Compound, Symmetry, Theory, Result, expt.
Mn₂F₅, "C2/m, No. 12", r²SCAN+U fit to orders, magnon bandwidth from energy mapping 110 meV; Curie-Weiss temperature from energy mapping 347 K; spin-wave velocity (total-energy mapping) 8.3 km s⁻¹; Néel temperature in the mean-field approximation from a fit to the energies of magnetic configurations 459 K, Mn2F5 (phase not stated): Curie-Weiss temperature -45 K (magnetic susceptibility)
RbCrCl₃, "P4/mbm, No. 127", r²SCAN+U+rVV10 fit to orders, magnon bandwidth from energy mapping 96 meV; Curie-Weiss temperature from energy mapping 370 K; spin-wave stiffness D from energy mapping 171 meV Å², -
cubic perovskite RbMnCl₃, -, r²SCAN+U+rVV10 fit to orders, magnon bandwidth from energy mapping 16 meV; Curie-Weiss temperature from energy mapping -187 K; spin-wave velocity (total-energy mapping) 6.8 km s⁻¹, "Curie-Weiss temperature -263 K (cubic, high-pressure phase)"
AgCoF₄, "Cmmm, No. 65", r²SCAN+U fit to orders, magnon bandwidth from energy mapping 14 meV; Curie-Weiss temperature from energy mapping 8 K; spin-wave velocity (total-energy mapping) 2.6 km s⁻¹; Néel temperature in the mean-field approximation from a fit to the energies of magnetic configurations 71 K, -
PbNi₂F₆, "Fm-3m, No. 225", r²SCAN+U fit to orders, magnon bandwidth from energy mapping 78 meV; Curie-Weiss temperature from energy mapping -330 K; spin-wave velocity (total-energy mapping) 27.2 km s⁻¹; Néel temperature in the mean-field approximation from a fit to the energies of magnetic configurations 306 K, -
Hg3CrO2F6, R-3m, r²SCAN+U+rVV10 fit to orders, magnon bandwidth from energy mapping 9 meV; Curie-Weiss temperature from energy mapping 27 K; spin-wave stiffness D from energy mapping 47 meV Å², -
Ac₂CoMnO₆, "C2/m, No. 12", r²SCAN+U fit to orders, magnon bandwidth from energy mapping 185 meV; Curie-Weiss temperature from energy mapping 478 K; spin-wave stiffness D from energy mapping 156 meV Å², -
InCrSe₃, "R3m, No. 160", r²SCAN+rVV10 fit to orders, magnon bandwidth from energy mapping 106 meV; Curie-Weiss temperature from energy mapping 419 K; spin-wave stiffness D from energy mapping 61 meV Å², -
Cr₂OCl₂, "Fddd, No. 70", r²SCAN+U fit to orders, magnon bandwidth from energy mapping 36 meV; Curie-Weiss temperature from energy mapping -123 K; spin-wave velocity (total-energy mapping) 9.3 km s⁻¹; Néel temperature in the mean-field approximation from a fit to the energies of magnetic configurations 221 K, -
NiHfF₆, "R-3, No. 148", r²SCAN+U fit to orders, magnon bandwidth from energy mapping 1 meV; Curie-Weiss temperature from energy mapping -5 K; spin-wave velocity (total-energy mapping) 0.8 km s⁻¹; Néel temperature in the mean-field approximation from a fit to the energies of magnetic configurations 4 K, -
rutile VO₂, "P4₂/mnm, No. 136", r²SCAN+U+rVV10 fit to orders, magnon bandwidth from energy mapping 99 meV; Curie-Weiss temperature from energy mapping 96 K; spin-wave stiffness D from energy mapping 80 meV Å², "Curie-Weiss temperature -720 K (rutile, magnetic susceptibility)"
Rb2VF6, I4/mmm, r²SCAN+U fit to orders, magnon bandwidth from energy mapping 0.000 meV; Curie-Weiss temperature from energy mapping 0.0 K; spin-wave stiffness D from energy mapping 1 meV Å², -
Fe2OF4, P2/m, r²SCAN+U fit to orders, magnon bandwidth from energy mapping 84 meV; Curie-Weiss temperature from energy mapping -901 K; spin-wave velocity (total-energy mapping) 24.9 km s⁻¹; Néel temperature in the mean-field approximation from a fit to the energies of magnetic configurations 808 K, -
Co(OH)2, C2/m, r²SCAN+U+rVV10 fit to orders, magnon bandwidth from energy mapping 7 meV; Curie-Weiss temperature from energy mapping 18 K; spin-wave velocity (total-energy mapping) 0.7 km s⁻¹, -
CoFeF6, P2/c, r²SCAN+U fit to orders, magnon bandwidth from energy mapping 73 meV; Curie-Weiss temperature from energy mapping -577 K; spin-wave velocity (total-energy mapping) 20.9 km s⁻¹; Néel temperature in the mean-field approximation from a fit to the energies of magnetic configurations 553 K, -
Tl₂MnCl₅, "P4/mmm, No. 123", r²SCAN+U fit to orders, magnon bandwidth from energy mapping 29 meV; Curie-Weiss temperature from energy mapping -223 K; spin-wave velocity (total-energy mapping) 21.3 km s⁻¹; Néel temperature in the mean-field approximation from a fit to the energies of magnetic configurations 223 K, -
FrFe2F7, P4/mmm, r²SCAN+U fit to orders, magnon bandwidth from energy mapping 52 meV; Curie-Weiss temperature from energy mapping -530 K; spin-wave velocity (total-energy mapping) 20.0 km s⁻¹; Néel temperature in the mean-field approximation from a fit to the energies of magnetic configurations 509 K, -
scacchite (MnCl2), R-3m, r²SCAN+U+rVV10 fit to orders, magnon bandwidth from energy mapping 2 meV; Curie-Weiss temperature from energy mapping 9 K; spin-wave velocity (total-energy mapping) 0.2 km s⁻¹, "Curie-Weiss temperature 3.1 K (fit to data above 0 C, magnetic susceptibility)"
K₂NiVF₆, "P4/mmm, No. 123", r²SCAN+U+rVV10 fit to orders, magnon bandwidth from energy mapping 48 meV; Curie-Weiss temperature from energy mapping -120 K; spin-wave velocity (total-energy mapping) 12.8 km s⁻¹, -
Li₅Ni₂O₂F₅, "I4/mmm, No. 139", r²SCAN+U fit to orders, magnon bandwidth from energy mapping 93 meV; Curie-Weiss temperature from energy mapping -281 K; spin-wave velocity (total-energy mapping) 38.1 km s⁻¹; Néel temperature in the mean-field approximation from a fit to the energies of magnetic configurations 343 K, -
KNiCrF₆, "F-43m, No. 216", r²SCAN+U fit to orders, magnon bandwidth from energy mapping 61 meV; Curie-Weiss temperature from energy mapping 134 K; spin-wave stiffness D from energy mapping 68 meV Å², -
FeCO₃, "C2/c, No. 15", r²SCAN+U fit to orders, magnon bandwidth from energy mapping 3 meV; Curie-Weiss temperature from energy mapping -27 K; spin-wave velocity (total-energy mapping) 1.7 km s⁻¹; Néel temperature in the mean-field approximation from a fit to the energies of magnetic configurations 24 K, FeCO3 (R-3c): Curie-Weiss temperature -14 K (susceptibility fit above TN)